## Fe4 Zn5 in I4/mmm, tetragonal, transition: Curie
r2SCAN linear response results
mean-field Curie temperature by linear response: 1801 K
Curie-Weiss temperature by linear response: 1801 K
magnon bandwidth by linear response: 733 meV